DFT results

We ran DFT-HSE06 on ruthenium-site tin (Sn_Ru) in Ti4RuAlN2 (P-6m2, No. 187) (1 in 4) and found that its density of states within about 0.4 eV of the Fermi level is 0.352 states/eV per atom.